Computed values

Compound & Symmetry & measured & Theory & Remark & Result \\
\hline
Ba$_{3}$UZrS$_{6}$ & R$\bar{3}$c & - & HSE & - & computed E$_{g}$ 0.6 eV \\
V$_{4}$Ga$_{5}$Al & P4/m & - & r²SCAN & - & closest Ga–Ga contact distance 2.53 Å; first-neighbor distance r(V–Ga) 2.55 Å; first-neighbor distance r(Ga–Al) 2.59 Å \\
Cs$_{3}$Np$_{2}$OCl$_{10}$ & C2/m & - & r2SCAN+U & - & first-neighbor distance r(Np–O) 1.90 Å; first-neighbor distance r(Np–Cl) 2.53 Å; first-neighbor distance r(Cs–Cl) 3.55 Å \\
BaAu$_{2}$Zn$_{3}$ & C2/m & - & r²SCAN & metallic, and in good metals electrons carry most of the heat & Pugh's ductility index (B/G) 4.03; longitudinal elastic wave velocity (v$_{l}$) 2.94 km s⁻¹; v$_{t}$ 1.27 km s⁻¹; mean sound speed 1.43 km s⁻¹; Debye temperature T$_{D}$ 153 K; minimum lattice thermal conductivity 0.39 W/(m K) \\
Ba$_{2}$Pt$_{6}$ZnSi & R$\bar{3}$m & - & r²SCAN & - & C$_{11}$ 170 GPa; C$_{12}$ 97.3 GPa; C$_{13}$ 77.4 GPa; C$_{33}$ 147 GPa; C$_{44}$ 21.2 GPa; C$_{14}$ -8.3 GPa \\
BaCu$_{2}$S$_{2}$ & I4$_{1}$/amd & BaCu2S2 (phase not stated): band gap 2.3 eV & HSE & - & computed E$_{g}$ 2.7 eV \\
Ca$_{2}$Au & Pnma & - & r²SCAN & - & imaginary part of the dielectric constant due to interband transitions at 0.5 eV 64; imaginary part of the dielectric constant due to interband transitions at 0.75 eV 37; imaginary part of the dielectric constant due to interband transitions at 1 eV 26; imaginary part of the dielectric constant due to interband transitions at 1.25 eV 24; imaginary part of the dielectric constant due to interband transitions at 1.5 eV 22; imaginary part of the dielectric constant due to interband transitions at 2 eV 12 \\
Al(NH$_{3}$)$_{3}$Cl$_{3}$ & P$\bar{1}$ & - & r2SCAN+rVV10 shifted to the HSE06 gap & - & long-wavelength refractive index 1.65; high-frequency dielectric constant ε$_{∞}$ 2.71; real part of the complex refractive index at 589 nm 1.66; static electronic birefringence 0.014; birefringence (λ = 589 nm) 0.014; Abbe number (ν$_{d}$) 57 \\
TlAgPbF6 & P42nm & - & r²SCAN & - & E$_{hull}$ 57 meV per atom; E$_{coh}$ per atom 3.43 eV per atom; density 6.55 g/cm^3; spin-orbit-corrected formation energy per atom -1.923 eV per atom \\
Cs$_{3}$Na$_{2}$AgF$_{9}$ & P$\bar{3}$m1 & - & r²SCAN & - & ħω_p 0.46 eV; Fermi velocity v$_{F}$ (rms) 0.46 ×10⁵ m/s; electrical resistivity times electron MFP 121 ×10⁻¹⁶ Ω m²; smallest principal plasma frequency 0.20 eV; maximum plasma frequency 0.54 eV; resistivity × MFP along the best axis 90.2 ×10⁻¹⁶ Ω m² \\
PdTeI$_{2}$ & P$\bar{1}$ & - & r2SCAN+rVV10 & - & I 5p orbital occupancy per atom 5.2; I 5p-band center vs. VBM (occupied states) -2.47 eV \\
Pt9Ga2Sb & P4/mmm & - & r²SCAN & - & N(E$_{F}$) with SOC 0.44 per eV per atom \\
Ag$_{2}$ZnZr$_{2}$F$_{14}$ & C2/m & - & HSE & - & computed E$_{g}$ 3.0 eV \\
Sc5NbC4 & C2/m & - & r²SCAN & - & atomic volume 15 Å³ per atom \\
BaAu$_{2}$Ge$_{2}$ & I4/mmm & - & r²SCAN & - & formation enthalpy -0.5 eV per atom \\
InSiPo & R$\bar{3}$m & - & r2SCAN+rVV10 shifted to the HSE06 gap & - & refractive index at 589 nm (E ⊥ c) 4.21; n$_{c}$(589 nm) 4.15 \\